Computed values

formula, case, method, remark, frequency of the a-polarised soft phonon [1/cm], soft-mode frequency (E ∥ b) [1/cm], frequency of the soft mode polarized along c [1/cm], fractional soft-mode contribution to ε_ion along a, soft-mode dielectric strength normalised to the sum over all polar phonons (E ∥ b), proportion of the ionic dielectric response along c arising from the soft phonon
rutile polymorph of TiO2, "P42/mnm phase in a (001) film, misfit strain u_m = -1%, referred to ideal rutile axes a ≤ b", LDA, the same calculation in r2SCAN+rVV10 missed its lab check; r2SCAN+rVV10 missed a lab check of how strain shifts anatase's soft mode; undoped rutile TiO2 comes out much too soft, 144, 144, 141, 0.96, 0.96, 1
anatase TiO2 co-doped with 1 La and 1 Ta on Ti sites per 16 formula units, "lowest-energy config. found, stress σ = 0, s.g. C2, ideal anatase axes a ≤ b", r²SCAN+rVV10, "this method missed its lab check; the cell is polar, so this may be a frozen ferroelectric's response", 249, 249, 324, 0.15, 0.15, 0.19